[Hg(NH₂OH)₂(H₂O)₃]²⁺ in aqueous solution, distorted square pyramidal, singlet, ligand bound by 2 amine N, protonated at O on N ×2; ligand, in any protonation state: hydroxylamine by ωB97M-V/SMD//B3LYP-D4 with no outer waters => WBI(Hg–N_amine) 0.37, WBI_max(Hg–OH₂) 0.04